{"formula": "InB3N4", "sg": "Amm2", "xc": "GFN1-xTB (tight binding)", "remark": "doubtful: it relaxed to a cell whose proportions differ from the given one's by over 8%", "volume [Å³/atom]": 11.9}
{"formula": "Sn6CuTeSe", "sg": "#174", "xc": "r²SCAN", "density of states within about 0.2 eV of the Fermi level [states/eV per atom]": 0.456}
{"formula": "Y2SiCrO8", "sg": "#82", "case": "at a pressure of 4 GPa", "xc": "revPBE0", "theoretical smallest direct gap [eV]": 2.881, "median energy of the optical transitions [eV]": 8.641}
{"formula": "Li2CdSiS2Se2", "sg": "#9", "xc": "LDA", "remark": "doubtful: it includes the strain energy of another functional's geometry", "formation energy [eV/atom]": -0.95}
{"formula": "Ir3Si4", "sg": "#166", "xc": "GGA-PBEsol", "volume [Å³/atom]": 15.1}
{"formula": "CaSrCrSnO6", "sg": "#216", "xc": "r²SCAN", "formation energy [eV/atom]": -2.50}
{"formula": "MgPb3S4", "sg": "#12", "xc": "r²SCAN", "formation energy [eV/atom]": -0.88}
{"formula": "SrNiPb2", "sg": "Cmcm", "case": "at 1.5 GPa", "xc": "GGA-PBEsol", "volume [Å³/atom]": 25.3}
{"formula": "LaFeIrAsP", "sg": "#21", "xc": "r²SCAN", "density of states within about 0.2 eV of the Fermi level [states/eV per atom]": 0.478}
{"formula": "CoCu2", "sg": "P-3m1", "case": "+3% biaxial strain in the (0001) plane, other dimensions held", "xc": "PBEsol+DMFT", "largest lasting moment of a d shell in the paramagnet [μB]": 1.034, "largest instantaneous moment of a d shell [μB]": 1.674, "mass enhancement of the quasiparticles": 2.903}
{"formula": "Hf2FeIn", "sg": "#123", "xc": "HSE12", "volume [Å³/atom]": 18.6}
{"formula": "In3GaAs2Sb2", "sg": "Pmm2", "xc": "r²SCAN", "theoretical band gap [eV]": 0.00}
{"formula": "PbSnS3", "sg": "#127", "xc": "r²SCAN", "volume [Å³/atom]": 23.8}
{"formula": "CdMgSSe", "sg": "#25", "xc": "TM", "remark": "doubtful: it includes the strain energy of another functional's geometry", "formation energy [eV/atom]": -0.97}
{"formula": "TiCo4Ge3", "sg": "#139", "xc": "HSEsol", "density of states within about 0.2 eV of the Fermi level [states/eV per atom]": 0.146, "spin polarisation near the Fermi level [%]": 69.15, "largest spin moment on one atom [μB]": 1.237}
{"formula": "LiFePb2O6", "sg": "#87", "xc": "r2SCAN+rVV10", "density of states within about 0.2 eV of the Fermi level [states/eV per atom]": 0.296, "spin polarisation near the Fermi level [%]": -4.18, "largest spin moment on one atom [μB]": 2.153}